First-principles data

According to r²SCAN, tetragonal AlZr [P4/nmm, #129] (at the lattice parameters of MgZr) (remark: doubtful: two programs disagree under PBEsol) has a mean distance from the Al site to its 12 nearest neighbours of 3.028 Å.